Ce on the Al site (Ce_Al) in wurtzite AlN (charge q = 0, spin moment 1 μB, n_def = 1×10²⁰ cm⁻³, orientationally averaged) was studied in PBEsol (partly with r2SCAN force constants) + T-matrix and Boltzmann transport (remark: the same calculation in r2SCAN missed its lab check; leaves out scattering by the defect's spin or reorientation; sensitive to a small gap between the defect's levels), where its lattice thermal conductivity (LTC) at T = 200 K equals 129 W/m-K, its lattice thermal conductivity (LTC) at T = 400 K equals 84.9 W/m-K and its lattice thermal conductivity (LTC) at T = 600 K equals 63.4 W/m-K.

Fe on the Al site (Fe_Al) in zinc-blende AlP [F-43m] (neutral defect with 5 unpaired electrons, concentration 1 × 10²⁰ cm⁻³) was studied in PBEsol (partly with r2SCAN force constants) + T-matrix and Boltzmann transport (remark: the same calculation in r2SCAN missed its lab check; leaves out scattering by the defect's spin or reorientation), where its lattice thermal conductivity (LTC) at T = 200 K equals 80.6 W/m-K, its lattice thermal conductivity (LTC) at T = 400 K equals 40.6 W/m-K and its lattice thermal conductivity (LTC) at T = 600 K equals 27.2 W/m-K.

Si on the O site (Si_O) in c-In2O3 (1E20 defects/cm3 of charge +4, Si shifted off its lattice site (interstitial-like, adjacent vacancy), phonon scattering by carriers not included) was studied in r2SCAN + T-matrix and Boltzmann transport (remark: this method missed its lab check on dopants that give free carriers; the defect's scattering is probably a little low), where its lattice thermal conductivity (LTC) at T = 200 K equals 8.50 W/m-K, its lattice thermal conductivity (LTC) at T = 400 K equals 5.34 W/m-K and its lattice thermal conductivity (LTC) at T = 600 K equals 4.15 W/m-K.

Within PBEsol (partly with r2SCAN force constants) + T-matrix and Boltzmann transport, I on C's site in 3C-SiC [F-43m] (charge +1, no free-carrier scattering, 1e20 defects/cm³) (remark: the same calculation in r2SCAN missed its lab check on dopants that give free carriers; the defect's scattering is probably a little low; may not be converged in the phonon mesh; from a small supercell, whose images affect the defect strongly) is found to have a lattice thermal conductivity (LTC) at T = 200 K of 203 W/m-K, a lattice thermal conductivity (LTC) at T = 400 K of 136 W/m-K and a lattice thermal conductivity (LTC) at T = 600 K of 103 W/m-K.

An interstitial Al atom (Al_i) in zinc-blende BP [F-43m] (q = +2, 1 unpaired spin, defect density 1e20 cm⁻³, without phonon-carrier scattering) was studied in PBEsol (partly with r2SCAN force constants) + T-matrix and Boltzmann transport (remark: the same calculation in r2SCAN missed its lab check on dopants that give free carriers; leaves out scattering by the defect's spin or reorientation; from a small supercell, whose images affect the defect strongly; sensitive to a small gap between the defect's levels), where its lattice thermal conductivity (LTC) at T = 200 K equals 373 W/m-K, its lattice thermal conductivity (LTC) at T = 400 K equals 164 W/m-K and its lattice thermal conductivity (LTC) at T = 600 K equals 115 W/m-K.

B on the O site (B_O) in wurtzite ZnO [P6_3mc] (orientationally averaged, 1×10²⁰ cm⁻³ defects in the +3 charge state, B displaced on relaxation into an interstitial–vacancy-like pair, without phonon–carrier scattering) was studied in PBEsol (partly with r2SCAN force constants) + T-matrix and Boltzmann transport (remark: the same calculation in r2SCAN missed its lab check on dopants that give free carriers; the defect's scattering is probably a little low; from a small supercell, whose images affect the defect strongly; the force constants are rough), where its lattice thermal conductivity (LTC) at T = 200 K equals 24.4 W/m-K, its lattice thermal conductivity (LTC) at T = 400 K equals 14.8 W/m-K and its lattice thermal conductivity (LTC) at T = 600 K equals 10.7 W/m-K.

C on the O site (C_O) in baddeleyite (ZrO2) (O_3c site, defect charge -2, N_def = 1×10²⁰ cm⁻³, scattering by carriers omitted, directional average) was studied in HSE06 (partly with r2SCAN force constants) + T-matrix and Boltzmann transport (remark: the same calculation in r2SCAN missed its lab check on dopants that give free carriers; the defect's scattering is probably a little low; the host's anharmonic force constants fit less well than usual), where its lattice thermal conductivity (LTC) at T = 200 K equals 13.6 W/m-K, its lattice thermal conductivity (LTC) at T = 400 K equals 7.11 W/m-K and its lattice thermal conductivity (LTC) at T = 600 K equals 5.06 W/m-K.

Within r2SCAN + T-matrix and Boltzmann transport, an interstitial B atom (B_i) in rutile GeO2 [P4_2/mnm] (charge state +3, free-carrier scattering neglected, defect concentration 1 × 10²⁰ cm⁻³, directionally averaged) (remark: this method missed its lab check on dopants that give free carriers; the defect's scattering is probably a little low) is found to have a lattice thermal conductivity (LTC) at T = 200 K of 55.7 W/m-K, a lattice thermal conductivity (LTC) at T = 400 K of 28.1 W/m-K and a lattice thermal conductivity (LTC) at T = 600 K of 19.2 W/m-K.

Cr on the Mg site (Cr_Mg) in B1 MgO (neutral defect with 4 unpaired electrons, concentration 1 × 10²⁰ cm⁻³) was studied in r2SCAN + T-matrix and Boltzmann transport (remark: this method missed its lab check; leaves out scattering by the defect's spin or reorientation; may not be converged in the phonon mesh), where its lattice thermal conductivity (LTC) at T = 200 K equals 57.9 W/m-K, its lattice thermal conductivity (LTC) at T = 400 K equals 31.3 W/m-K and its lattice thermal conductivity (LTC) at T = 600 K equals 20.6 W/m-K.

Within r2SCAN + T-matrix and Boltzmann transport, Ta on the Ga site (Ta_Ga) in GaSb-I (neutral defect with 2 unpaired electrons, concentration 1 × 10²⁰ cm⁻³) (remark: this method missed its lab check; leaves out scattering by the defect's spin or reorientation) is found to have a lattice thermal conductivity (LTC) at T = 200 K of 25.6 W/m-K, a lattice thermal conductivity (LTC) at T = 400 K of 14.9 W/m-K and a lattice thermal conductivity (LTC) at T = 600 K of 10.5 W/m-K.

Within r2SCAN + T-matrix and Boltzmann transport, substitutional Sr (Sr_C) in cubic diamond (C) (charge state +1, 3 unpaired electrons, free-carrier scattering neglected, defect concentration 1 × 10²⁰ cm⁻³) (remark: this method missed its lab check on dopants that give free carriers; leaves out scattering by the defect's spin or reorientation) is found to have a lattice thermal conductivity (LTC) at T = 200 K of 515 W/m-K, a lattice thermal conductivity (LTC) at T = 400 K of 369 W/m-K and a lattice thermal conductivity (LTC) at T = 600 K of 343 W/m-K.

Within HSE06 (partly with r2SCAN force constants) + T-matrix and Boltzmann transport, Ge on the Zn site (Ge_Zn) in sphalerite ZnTe (charge q = 0, n_def = 1×10²⁰ cm⁻³) (remark: the same calculation in r2SCAN missed its lab check; from a small supercell, whose images affect the defect strongly) is found to have a lattice thermal conductivity (LTC) at T = 200 K of 10.1 W/m-K, a lattice thermal conductivity (LTC) at T = 400 K of 5.75 W/m-K and a lattice thermal conductivity (LTC) at T = 600 K of 3.97 W/m-K.

S on the O site (S_O) in α-Ga2O3 [R-3c] (isotropic average, with 1e20 neutral defects per cm³) was studied in PBEsol (partly with r2SCAN force constants) + T-matrix and Boltzmann transport (remark: the same calculation in r2SCAN missed its lab check), where its lattice thermal conductivity (LTC) at T = 200 K equals 22.1 W/m-K, its lattice thermal conductivity (LTC) at T = 400 K equals 10.1 W/m-K and its lattice thermal conductivity (LTC) at T = 600 K equals 6.75 W/m-K.

S on O's site in α-Al2O3 [R-3c] (charge +4, S relaxed off the site, like an interstitial beside a vacancy, no free-carrier scattering, 1e20 defects/cm³, averaged over directions) was studied in r2SCAN + T-matrix and Boltzmann transport (remark: this method missed its lab check on dopants that give free carriers; the defect's scattering is probably a little low), where its lattice thermal conductivity (LTC) at T = 200 K equals 37.2 W/m-K, its lattice thermal conductivity (LTC) at T = 400 K equals 18.8 W/m-K and its lattice thermal conductivity (LTC) at T = 600 K equals 13.5 W/m-K.

Ni on the In site (Ni_In) in cubic InAs [F-43m] (neutral defect with 3 unpaired electrons, concentration 1 × 10²⁰ cm⁻³) was studied in r2SCAN + T-matrix and Boltzmann transport (remark: this method missed its lab check; leaves out scattering by the defect's spin or reorientation; the change in the bonds probably reaches beyond the atoms calculated; the host's gap nearly or wholly closes in this functional), where its lattice thermal conductivity (LTC) at T = 200 K equals 24.5 W/m-K, its lattice thermal conductivity (LTC) at T = 400 K equals 12.8 W/m-K and its lattice thermal conductivity (LTC) at T = 600 K equals 8.36 W/m-K.

Bi on the Si site (Bi_Si) in β-Si3N4 (orientationally averaged, 1×10²⁰ cm⁻³ defects in the -1 charge state, Bi displaced on relaxation into an interstitial–vacancy-like pair, without phonon–carrier scattering) was studied in r2SCAN + T-matrix and Boltzmann transport (remark: this method missed its lab check on dopants that give free carriers; the defect's scattering is probably a little low; this method makes the pure crystal's conductivity far too high), where its lattice thermal conductivity (LTC) at T = 200 K equals 60.8 W/m-K, its lattice thermal conductivity (LTC) at T = 400 K equals 44.0 W/m-K and its lattice thermal conductivity (LTC) at T = 600 K equals 35.0 W/m-K.